Compound  Space group  System  Method  Result
wolfram (W)  Im-3m  ordered alloy with Ta on 1 of 16 W sites, W$_{15}$Ta cell in Pm-3m, no net charge  r²SCAN  mean lattice constant a (of the host's cell) 3.174 Å
ruthenium metal (Ru)  P6$_{3}$/mmc  ordered alloy with Li on 1 of 16 Ru sites, modeled as electrically neutral Ru$_{15}$Li in a P-6m2 cell  r²SCAN  mean lattice constant a (of the host's cell) 2.700 Å; mean lattice constant c (of the host's cell) 4.246 Å
titanium mononitride (TiN)  Fm-3m  ordered alloy with S on 1 of 8 N sites, neutral Ti8N7S cell of symmetry Fm-3m  RPBE  mean lattice constant a (of the host's cell) 4.380 Å
germanium (Ge)  Fd-3m  ordered alloy with O on 1 of 16 Ge sites, Ge$_{15}$O, q = 0, Imm2 symmetry  RPBE  mean lattice constant a (of the host's cell) 5.897 Å; mean lattice constant b (of the host's cell) 5.760 Å; mean lattice constant c (of the host's cell) 5.760 Å; mean cell angle α (of the host's cell) 88.69 degrees
copper (Cu)  Fm-3m  ordered alloy with Rh on 1 of 16 Cu sites, Cu$_{15}$Rh, neutral, Im-3m symmetry  GGA-PBEsol  mean lattice constant a (of the host's cell) 3.581 Å